{"formula": "PdAu₃", "sg": "I4/mmm, #139", "xc": "r²SCAN", "volume [Å³/atom]": 16.8}